DFT results

When a single WSe₂ sheet on a polar monolayer Ga₂Se₃ substrate of the α-In₂Se₃ structure type (2×2 on √3×√3 cells, rotated by 30°, the polar layer strained to fit, as the polar layer's dipole switches from away from WSe2 to toward it) is calculated with r2SCAN+rVV10 (remark: not checked against measurements), the change in the vacuum electrostatic potential offset V_top − V_bottom is 2.397 V.